pristine copper (111) substrate, surface Cu atom (bonded to 9 Cu, and to Ge of the adsorbate; level with the adsorbate-free surface's top heavy atom) beside intact adsorbed Ge(OMe)4, adsorption density 1.14 nm⁻² by PBEsol ΔSCF on r2SCAN+rVV10 geometries (remark: its lab check passed, but had no case like this; at best metastable, as a reacted form is lower) -> BE(Cu 2p3/2) relative to the Fermi edge with single-line experimental calibration 932.90 eV, Cu 2p3/2 BE shift from the substrate signal 0.09 eV